Computed values

1. NiAgIn4 [P4/mmm]: LDA (remark: without LO-TO splitting) top zone-centre optical mode 198 cm⁻¹
2. Au₂CuAl [Cmmm, no. 65]: GGA-PBEsol (remark: doubtful: it relaxed to a cell whose proportions differ from the given one's by over 8%) Drude plasma energy ħω_p along the c axis 7.834 eV, ρ × λ (directional average) 8.931 10⁻¹⁶ Ω m², in-plane ρλ product 8.768 10⁻¹⁶ Ω m², ρλ product along [001] 9.275 10⁻¹⁶ Ω m², VRH Poisson's ratio 0.407, longitudinal wave velocity of the polycrystalline aggregate 3.852 km s⁻¹
3. Rb₂PoI₆ [I4/m, no. 87]: LAK orientationally averaged effective hole mass (harmonic average) 0.865 m_0
4. BaGeF₆ (barium hexafluorogermanate) [Fm3̄m, no. 225]: r²SCAN (remark: without LO-TO splitting) top zone-centre optical mode 647 cm⁻¹
5. CaAgSI [R3̄m, no. 166]: PET-OMat-S+D3(BJ) (machine-learned potential) formation energy -1.33 eV per atom
6. YAgO₂ [P6₃/mmc, no. 194], at 12 GPa: HSE theoretical Eg 4.05 eV
7. TaAu [Cmme, no. 67]: HSE (remark: without LO-TO splitting) top zone-centre optical mode 187 cm⁻¹
8. Pb₃SnSeTe₃ [P4/mmm, no. 123], +2% biaxial strain in the (001) plane: r²SCAN lowest q = 0 optical phonon frequency ν_opt (minus sign if imaginary) -65.98 cm⁻¹
9. Ra₄SbP₃H₄ [R3m, no. 160]: rMS-RPBEl orientationally averaged effective hole mass (harmonic average) 0.338 m_0
10. Pd₂B [I4/mcm, no. 140]: PBEsol+DMFT largest long-lived d-shell local moment in the paramagnetic state 0.015 μ_B, largest instantaneous d-shell magnetic moment 0.811 μ_B, mass enhancement m*/m 1.041
11. Rh₃CuAl₄ [P4/mmm, no. 123]: MACE-MPA-0 (machine-learned potential) K0 178 GPa
12. In3BN4 [P-43m]: r²SCAN volume per atom 12.5 A^3/atom